Os incorporated on the Al sublattice in sapphire (Al₂O₃) (charge +3, spin 1, about C1 symmetry, nucleus: Al with 6 O at 1.78 to 2.17 Å, 2.92 Å from the atom with the most spin) was studied in PBEsol on HSE06 geometries (remark: the isotropic part lacks core polarization), where its isotropic ²⁷Al HFCC equals 7.83 MHz and its ²⁷Al anisotropic hyperfine constant b (A∥ = a + 2b) equals 1.14 MHz.
Within r²SCAN, a Pt substitutional complexed with an Al substitutional in Si (overall spin moment 1 μB when the defect charge is 0, 0 μB when it is -1) (remark: the spin is unsure; this method missed its lab check) is found to have an acceptor ionization energy (0/1-) of 0.50 eV and a transition level ε(0/1-) measured down from the CBM of 0.27 eV.
Within harmonic transition-state theory on optB88-vdW//rev-vdW-DF2, the dissociation of adsorbed SiCl₃F into adsorbed SiCl₂F and Cl on Si/Ti-terminated C54 TiSi₂(131) (a < b < c setting) (remark: the same calculation in rev-vdW-DF2 missed its lab check on barriers) is found to have a log10 of the rate constant of the forward reaction in s⁻¹ at 200 °C of 10.1, a log10 of the rate constant of the forward reaction in s⁻¹ at 300 °C of 10.5, a log10 of the rate constant of the forward reaction in s⁻¹ at 400 °C of 10.9, a 300 °C reverse rate constant per site at unit coverages, log10(k/s⁻¹) of -11.0 and a log10 of the reaction probability per gas-surface collision at 300 °C of 0.0.
A vacancy on the O sublattice in rutile SnO₂ (overall spin moment 1 μB when the defect charge is +1, 0 μB when it is 0) was studied in HSE, where its transition level ε(1+/0) measured from the VBM equals 2.48 eV and its donor ionization energy (1+/0) equals 0.38 eV.
An O atom (neighbours Ga at 1.80 Å (which has 4 O), Zn at 1.94 Å (4 O), Zn at 1.99 Å (4 O)) in non-crystalline In–Ga–Zn oxide with [In]:[Ga]:[Zn] = 1:3:6 (quenched, defect-free, sample ID 7, 1 eV broadening applied, energy calibrant: measured ZnO peak) was studied in r²SCAN with a full core hole (remark: not checked against measurements; a learned potential made the glass), where its O K-edge absorption cross section at the 1st of 2 peaks equals 1.11 Mb and its X-ray absorption cross-section σ at the 2nd of 2 O K-edge peaks equals 0.42 Mb.
an interfacial N dangling bond backed by two Al and one Ga, with F added, in SiO₂ on the polar faces of Al₀.₂₅Ga₀.₇₅N (depth 1.0 Å in the Al₀.₂₅Ga₀.₇₅N, N-polar (0001̄) face against SiO₂, interface 2) was studied in r²SCAN (remark: one site in one model; the site was built around H, so may be tight; a lower structure may be missing; the passivant doesn't stay bonded at the defect; the defect moves or rebonds away from this site; not checked against measurements), where its ΔE_rxn for passivation at E_F = (E_C + E_V)/2 of Al₀.₂₅Ga₀.₇₅N (molecular F₂ reservoir, negative = exothermic) equals -1.28 eV and its defect passivation reaction energy from HF evolving 1/2 H₂, exothermic negative, E_F at midgap of Al₀.₂₅Ga₀.₇₅N equals 1.54 eV.
A Ga atom (bonded to 5 O; to 4 O without the defect; 3.96 Å from the defect) at an O vacancy holding two H (charge 0; as two H on metals; the missing O was bonded to 1 In, 1 Ga and 1 Zn; nearest metals Ga at 1.7 Å, Zn at 2.0 Å, In at 2.6 Å, Zn at 3.0 Å and In at 3.6 Å) in amorphous InGaZnO4 of low density (5.24 g/cm³) was studied in LAK on r²SCAN geometries (remark: such values missed their lab check; a learned potential made the glass; includes a lasting rearrangement of the glass; the sign means little, as η is near 1), where its quadrupole interaction constant C_Q of the ⁷¹Ga nucleus equals -22.9 MHz.
Within ωB97X-D3(BJ), the reactant complex of the gas-phase abstraction Cu(P(CH3)3)(acac) + NH2 → Cu(P(CH2)(CH3)2)(acac) + NH3 (doublet; acac: acetylacetonate) is found to have an entropy relative to the separated reactants at 298 K and 1 bar of -154.6 J/(mol K), a length of the additional Cu-N bond between the two reactants of 1.89 Å, a Mayer bond order for the additional inter-reactant Cu-N bond of 0.88, a Hirshfeld group charge Q of the atoms originating from the first reactant of 0.35 e and an α minus β electron population on the first reactant's atoms of 0.78.
N on O's site near the interface of amorphous Al2O3 on amorphous InGa3Zn2O8 (0.2 Å into the amorphous InGa3Zn2O8 from interface 1, at a site bonded to 1 Al + 1 Ga + 1 Zn) was studied in r²SCAN (remark: one site in one model; a nearby site is lower; a lower state of another sort isn't counted; includes a wider rearrangement of the stack; not converged with the cell's size; the same calculation in HSE06 missed its lab check), where its effective U for charge state +3 equals 0.47 eV and its effective U for charge state +2 equals 0.48 eV.
An O atom (bonded to 3 Zn at 1.84 to 2.28 Å and 1 In at 2.20 Å; 2.6 Å from the defect's centre; 2.8 Å into the amorphous InGaZn4O7 from the interface) at an O vacancy (charge +2; 2.2 Å into the amorphous InGaZn4O7 from the interface) in a stack of amorphous Al₂O₃/amorphous InGaZn₄O₇ heterostructure was studied in HSE06 ΔSCF (remark: atoms' shifts narrowly missed their lab check; one small model of the interface), where its O 1s binding energy shift relative to the average inside the defect-free amorphous InGaZn₄O₇ equals 0.69 eV.
Li incorporated on the Ga sublattice complexed with Fe incorporated on the Ga sublattice in monoclinic Ga₂O₃ (ground-state configuration in each charge state) was studied in DD-r²SCAN (remark: not checked against measurements), where its relaxation volume in charge state -1 with the Fermi level at the valence band maximum equals 0.6 Å³ and its trace of the relaxation volume tensor for q = -1, E_F at the CBM equals -6.6 Å³.
Ba on Nb's site in ferroelectric LiNbO3 (R3c) was studied in r²SCAN, where its nearest-neighbour Ba–O distance, charge state -3 equals 2.37 Å and its Δr(Ba) from the lattice site, q = -3 equals 0.39 Å.
the reaction BI* → B* + I* on Mo(111) was studied in harmonic transition-state theory on rev-vdW-DF2 (remark: this method missed its lab check on barriers; no saddle, as the path falls straight to the products; a reactant or product has no intact minimum), where its 300 °C reverse rate constant per site at unit coverages, log10(k/s⁻¹) equals -37.0.
Within r²SCAN ΔSCF on r²SCAN+rVV10 geometries, a C atom (bonded to H and 2 C; one of 3 alike) of intact adsorbed Sc(MeCp)3 on α-cristobalite SiO₂(101) surface with 4.9 single silanol groups per nm² (adsorbed at an areal density of 0.61/nm²) (remark: not checked against measurements; partly dissociated, with a bond stretched by over 18%) is found to have a core-level C 1s binding-energy shift (relative to C bonded to H, 2 C and Sc in gaseous Sc(MeCp)3, a mean over 3 such atoms) of -0.92 eV, an initial-state part of the C 1s shift (relative to C bonded to H, 2 C and Sc in gaseous Sc(MeCp)3, a mean over 3 such atoms) of -0.32 eV and a final-state (screening) part of the C 1s shift (relative to C bonded to H, 2 C and Sc in gaseous Sc(MeCp)3, a mean over 3 such atoms) of -0.60 eV.
Within PBEsol (partly with r²SCAN force constants) + T-matrix and Boltzmann transport, W incorporated on the In sublattice in InAs (q = +1, 2 unpaired spins, without phonon-carrier scattering) (remark: the same calculation in r2SCAN missed its lab check on dopants that give free carriers; the defect's scattering is probably a little low; leaves out scattering by the defect's spin or reorientation; the host's gap nearly or wholly closes in this functional) is found to have a phononic thermal conductivity at 300 K with 1 × 10¹⁷ defects per cubic centimeter of 20.8 W/mK, a phonon heat conductivity for 1 × 10¹⁸ defects per cubic centimetre at 300 K of 20.7 W/mK, a phonon contribution to the thermal conductivity at 300 K with 1 × 10¹⁹ defects per cm³ of 19.6 W/mK, a lattice thermal conductivity (LTC) with 1 × 10^20 defects/cm^3 at T = 300 K of 14.1 W/mK and a lattice thermal conductivity at 300 K for a defect concentration of 1 × 10²¹ cm⁻³ of 6.83 W/mK.
the polar Pca2₁ phase of Hf₀.₇₅Zr₀.₂₅O₂ with 6.25 cat.% Si (fully relaxed, one Hf₂₃Zr₇Si₂O₆₄ special quasirandom structure (SQS), single-domain, x_1 along the long axis and x_3 along P, with P referenced to fluorite) was studied in HSE (remark: not checked against measurements), where its effective thin-film piezoelectric constant d33,f, clamped in plane, along c equals -8.04 pm/V.
a HfSSe (S-Hf-Se from the bottom) on SnS₂ bilayer in AbC AbC stacking (stacking order: bottom → top, anions: uppercase, in-plane lattices: strained to match) was studied in optB86b-vdW (remark: not checked against measurements; sensitive to the choice of valence shells), where its spacing of the atomic planes bounding the van der Waals gap equals 2.950 Å.
Within DD-PBE0 on HSE06 geometries, a F interstitial defect complexed with a Si-on-C antisite in 4H-SiC (4H polytype, charge 0, spin 1/2, on the hexagonal site of C, about Cs symmetry, nucleus: C with 4 Si at 1.86 to 1.90 Å, 3.17 Å from the atom with the most spin) (remark: this charge is never the stable one) is found to have an isotropic HFCC for ¹³C of 19.1 MHz, a dipolar part of the ¹³C hyperfine interaction, (A∥ − A_iso)/2 of 6.26 MHz and an atomic spin population (Voronoi partitioning) of 0.060 electrons.
Within optB88-vdW on rev-vdW-DF2 geometries, an ordered monolayer of the phosphonic acid C6H2F5O3P (R-PO(OH)2 → RPO3H* + ½ H2, R = pentafluorophenyl) on bare Rh(111) substrate (remark: not checked against measurements; a small difference, which magnifies errors) is found to have a ΔE per added molecule (2.68 → 3.22 molecules/nm², ΔE < 0 favorable) of -2.9 eV and a ΔE per added molecule (3.22 → 4.02 molecules/nm², ΔE < 0 favorable) of -3.0 eV.
A vacancy on the O sublattice complexed with Ta incorporated on the Zr sublattice in m-ZrO₂ (charge 0, spin 1/2, on the O site with 4 Zr at a mean 2.21 Å, about C1 symmetry, nucleus: Zr with 7 O at 2.04 to 2.27 Å, 3.58 Å from the atom with the most spin) was studied in DD-PBE0 on HSE06 geometries, where its atomic spin population (Voronoi partitioning) equals 0.005 electrons.
Within r²SCAN, an O atom (bonded to 1 In and 2 Ga; 3.11 Å from the defect) at interstitial H (charge -1; as a hydroxyl; nearest metals Ga at 2.2 Å, Ga at 2.7 Å, Ga at 2.7 Å, Ga at 2.8 Å and In at 3.0 Å) in amorphous In-Ga-Zn oxide (In:Ga:Zn = 1:4:1) (remark: such values missed their lab check; a learned potential made the glass; metals trap two of the electrons, and in HSE06 such forms are almost never as stable as charge +1; includes a lasting rearrangement of the glass) is found to have a ¹⁷O NMR quadrupolar coupling parameter C_Q of 4.64 MHz and an asymmetry η_Q of the quadrupole coupling tensor of 0.66.
the reaction WOF4* → WOF3* + F* on Si-terminated tetragonal WSi2(112) precovered with 7.2 H per nm² (1.24 nm² cell) was studied in RPBE//rev-vdW-DF2 (remark: the barrier may be too high, as the path starts above the reactants' lowest state; the layer rearranges into a higher form than its reference, and a lower one may exist; it binds differently on the clean surface; the clean surface's value is doubtful), where its transition-state destabilisation relative to the clean surface, both energies referenced to the gas (positive = less stable) equals 0.53 eV.
Within rev-vdW-DF2 on r²SCAN+rVV10 geometries, the reaction Zr-O + NH3 → Zr-NH2 + H-O of one molecule with one Zr-O bond in Zr₂Al₂O₇ in the amorphous state (one selected 2.03 Å bond with a low TS and a low product, the attacked Zr bonded to 7 O, the leaving O bonded to 1 Al and 2 Zr at 104° and 129° to the bond) (remark: not checked against measurements; a learned potential made the glass; other bonds change too; the search is unsure in glasses with a metal) is found to have a pre-reactive complex energy relative to the separated reactants (free molecule and empty glass) of -0.11 eV.
Within one-shot HSE06 on r²SCAN+rVV10 orbitals and geometries, a free-standing (001) slab of antipolar orthorhombic (Pbca) HfO₂ with 6 cation layers (orientation given for a 10.0 × 5.2 × 5.0 Å bulk cell, uncapped, gadolinium doping in the second cation plane, 2 Gd in place of Hf with 1 oxygen vacancy per 52 Å² cell) (remark: not checked against measurements; includes a move of the O vacancy to the surface; the k-mesh can miss a band edge; 4f levels left out) is found to have an ionization energy of the surface near the dopants of 7.81 eV, an IE (face away from the dopants) of 7.80 eV, a depth of the conduction band minimum below the vacuum level of the face near the dopants of 3.06 eV, an electron affinity of the far surface of 3.05 eV and a theoretical band gap E_g (counting any surface states) of 4.75 eV.